crystal  symmetry  case  theory  remark  result
ordered CaBr1.5Cl0.5  #6  uniaxial [001] strain of +1.2%  PBEsol  -  calculated Eg^dir 4.495 eV
Si2N2O  Cmc21  at 15 GPa  PBE  -  distance from nitrogen to the furthest atom in its first coordination sphere 1.709 Å; relative volume change -12.71 %
RhRu11  #38  -  PET-OMat-S (machine-learned potential)  -  formation enthalpy 0.00 eV/atom
HfNF  F-43m  -  PBEsol  without LO-TO splitting  maximum zone-center phonon frequency (no LO-TO splitting) 549 cm⁻¹
Ge2SiP3  -  freestanding sheet, ε_biax = +1.5% in plane  PBE  -  average nearest-neighbor distance ⟨dNN⟩ 2.343 Å; out-of-plane distance between the outermost atoms 4.851 Å; min. Ge–1NN distance 2.373 Å; distance from germanium to the furthest atom in its first coordination sphere 2.470 Å
ZnSnPCl  -  freestanding sheet  PBE  doubtful  IP 4.78 eV
MoNbGe2Si2  #22  -  r²SCAN  -  mean atomic volume 14.9 Å^3/atom
ordered In0.5Ga0.5P0.5As0.5  #25  uniaxial [010] strain of +2.4%  PBE  -  distance from arsenic to the furthest atom in its first coordination sphere 2.637 Å; average transverse strain -0.545 %
TiSSe  #156  in the unit cell of HfSSe  r2SCAN+rVV10  -  calculated VBM–CBM gap 0.47 eV
VZr3Hf2N6  #5  uniaxial [010] strain of -3%  r²SCAN  -  distance from hafnium to the furthest atom in its first coordination sphere 2.255 Å; average transverse strain 0.852 %
NaAlTe2  I4/mcm  -1% biaxial strain in the (001) plane  PBEsol  -  E(ε) − E(0) 1.250 meV per atom; mean in-plane stress σ∥ (positive = tensile) -0.576 GPa
Bi4Mg4YbSr  #12  -  SevenNet-0 (machine-learned potential)  without LO-TO splitting  maximum zone-center phonon frequency (no LO-TO splitting) 218 cm⁻¹
Co2HfP12  #15  -  PBE  -  formation enthalpy -0.43 eV/atom
Sn2Si3  Imm2  on the lattice of Ge2Si3  optB88-vdW  doubtful  density of electronic states g(E) within roughly 0.2 eV on either side of the Fermi level 0.047 states/eV per atom
CdMgPI  #156  -  r2SCAN+D3(BJ)  -  calculated Eg^dir 0.839 eV
WMoC  I-4m2  -1.6% uniaxial strain along [110]  SevenNet-l3i5 (machine-learned potential)  -  E(ε) − E(0) 1.832 meV per atom; tension-positive uniaxial stress -2.955 GPa
Sb2SeTe2  -  freestanding sheet  PBEsol  -  conduction band minimum below the vacuum level 4.35 eV
WReSeTe3  P3m1  -  vdW-DF  -  density of electronic states g(E) within roughly 0.2 eV on either side of the Fermi level 0.561 states/eV per atom
ScTaMn4  P-6m2  +0.8% biaxial strain in the (0001) plane  r2SCAN+rVV10  -  density of electronic states g(E) within roughly 0.4 eV on either side of the Fermi level 1.203 states/eV per atom
InAl3N4  P3m1  -  r²SCAN  -  mean atomic volume 11.6 Å^3/atom
V3Se4  #12  ferromagnetic configuration  vdW-DF-cx  -  density of electronic states g(E) within roughly 0.4 eV on either side of the Fermi level 0.592 states/eV per atom; spin polarization near the Fermi level 20.99 %; largest local spin magnetic moment μ_spin 1.914 Bohr magnetons
Ca5Ge3H  #140  shear strain of +2.25% between the [100] and [001] directions  PBE  -  average nearest-neighbor distance ⟨dNN⟩ 2.571 Å; min. Ge–1NN distance 2.580 Å; distance from germanium to the furthest atom in its first coordination sphere 3.900 Å
NaLiTe  P4/nmm  -  PET-OMAD-S (machine-learned potential)  -  formation enthalpy -0.99 eV/atom
V3ZrN4  #65  -  revPBE  not the ground state; doubtful: it includes the strain energy of another functional's geometry  formation enthalpy -1.19 eV/atom
Rb2Sn2O3  R-3m  +1% biaxial strain in the (0001) plane  GLLB-SC  -  calculated VBM–CBM gap 2.72 eV
ordered VTa0.5Nb0.5O4  #12  uniaxial [100] strain of -3%  MACE-MPA-0 (machine-learned potential)  -  mean atomic volume 11.5 Å^3/atom
Ir2Pd  I4/mmm  +0.8% biaxial strain in the (001) plane  SCAN  -  density of electronic states g(E) within roughly 0.2 eV on either side of the Fermi level 1.085 states/eV per atom; average Fermi velocity 4.469 10⁵ m/s; E(ε) − E(0) 2.605 meV per atom; mean in-plane stress σ∥ (positive = tensile) 3.773 GPa
SnFeF4  #65  -  revPBE  -  calculated VBM–CBM gap 0.36 eV
Pt4YLaSi4  #65  uniaxial [100] strain of -0.5%  r²SCAN  -  calculated VBM–CBM gap 0.00 eV
InGa2Al3P6  P31m  -  LAK  -  mean atomic volume 21.7 Å^3/atom
AlCu2Rh  #123  -  PBE  -  mean atomic volume 13.0 Å^3/atom
AlTiSb2  #115  -  SevenNet-l3i5 (machine-learned potential)  -  formation enthalpy -0.03 eV/atom